First-principles data

According to PBEsol, Cu₄Pt₃ (C2/m) has a density of states within about 0.2 eV of the Fermi energy of 0.581 states/eV per atom.

According to LDA, OsLi₄H₆ (R3̄c) has a calculated largest eigenvalue gap in the neighborhood of the Fermi level of 2.579 eV and a calculated electronic gap between occupied and empty levels of 2.579 eV.

At the GAM level, the (001) Tl₄CsI₅ surface (Immm) (12.5 Å thick film) shows an EA of 2.6 eV.

According to EV93, the (010) surface of Hf5Zn (Cmmm) (6.5 Å film) has a WF of 3.4 eV.

At the PET-MAD-S 1.6+D3(BJ) (machine-learned potential) level, the (100) InHg₂CsSe₄ surface (I222) (13.7 Å thick film) shows a surface energy of 0.5 J m-2.

At the SevenNet-l3i5 (machine-learned potential) level, InZnPtZr (F4̄3m) shows an atomic volume of 18 Å³/atom.

According to r2SCAN, CrW₂MoTa₂N₆ (C2/m) has a density of states within about 0.4 eV of the Fermi energy of 0.386 states/eV per atom and a ΔH_mix relative to Ta₂Mo₃CrN₆ (C2/m) and Ta₂W₃CrN₆ (C2/m) of 3.668 meV per atom.

According to r2SCAN, InTlAs₂P₄Se₁₂ (P1) has a ΔE_f of -0.2 eV per atom.

According to HSE12s, the (11-20) surface of PbMn2Cl6 (P-31m) (9.7 Å film) has a largest atomic spin magnetic moment of 4.668 Bohr magnetons.

At the HSE06 level, Cl at the S position (ClS) in Cu₃BaS₃ (R3̄) (1/12 substitution) shows an energy of substitution of -1.5 eV.

According to HISS, the (100) surface of HgP2 (Pna21) (9.8 Å film) has a calculated bandgap of 2.1 eV.

At the r2SCAN level, a neutral Bi antisite on the Pt site (BiPt) (11-fold site) in Pt₅SiBi (P4/mmm) (calculated in a cell of 28 atoms) shows a density of states within about 0.4 eV of the Fermi energy of 0.414 states/eV per atom.

According to v2-sregTM, the (112̄0) IrTiGe surface (P6̄m2) (10.6 Å thick film) has a WF of 4.6 eV.

At the HSEsol+SOC level, a (112̄0) slab of CuMgAs (about 8 Å thick, orientation given in the ordered crystal's axes, with mercury in place of the outermost magnesium) shows a calculated minimum direct energy gap of 0.701 eV.

According to PBEsol, Zn substituting for V in L10 VIr (P4/mmm) (1 in 16) has a density of states within about 0.4 eV of the Fermi energy of 1.034 states/eV per atom.

At the r2SCAN level, Sb at the P position (SbP) (site 4 of 5) in GaIn₅P₅As (P3m1) (1/20 substitution) shows a length of lattice vector a of 4.167 Å, a lattice constant c of 20.45 Å, an average of the 4 shortest interatomic distances from the doping site of 2.731 Å and a relative variation of the volume per atom of 1.384 %.

According to HSE06, Ga₂InAs₂Sb (I4̄m2) has a calculated largest eigenvalue gap in the neighborhood of the Fermi level of 0.413 eV and a calculated electronic gap between occupied and empty levels of 0.413 eV.

At the HISS level, Nb at the Pt position (NbPt) (site 1 of 2) in Pt₂Sn₂TiSe₁₀ (P3m1) (1/6 substitution) (remark: doubtful) shows a total spin magnetic moment of the cell of 1 Bohr magnetons.

At the PBEsol level, a neutral Y vacancy defect (VY) in YLaPS (R3m) (calculated in a cell of 52 atoms) shows a density of states within about 0.4 eV of the Fermi energy of 0.299 states/eV per atom.

According to HSE06, vanadium at the Zr position (12-fold site) in Zr₅Te₄ (I4/m) (1/15 substitution) has an energy of substitution of 0.9 eV.

At the r²SCAN+rVV10 level, Co at the Sn position (CoSn) in cadmium tin diphosphide chalcopyrite (1/8 substitution) shows a total spin magnetic moment of the cell of 1 Bohr magnetons and a largest atomic spin magnetic moment of 1.095 Bohr magnetons.

According to HSE06, As at the P position (AsP) (site 2 of 2) in AuSr₈P₅ (I4̄) (1/10 substitution) (remark: doubtful: it includes the strain energy of another functional's geometry) has an energy of substitution of -0.3 eV.

According to r2SCAN, Pd₈Ba₄SbS₁₅ (Cm) has a length of lattice vector a of 13.74 Å, a unit-cell edge length b of 13.77 Å and a lattice constant c of 8.150 Å.

According to SevenNet-l3i5 (machine-learned potential), AgSc₃Mg₄ (P4/mmm) has a Hill-averaged shear modulus G_H of 16.47 GPa, a Hill Young's modulus E_H of 44.68 GPa, an elastic stiffness coefficient c11 of 62.82 GPa, an elastic stiffness coefficient c12 of 49.50 GPa, an elastic stiffness coefficient c13 of 49.08 GPa and an elastic stiffness coefficient c33 of 51.63 GPa.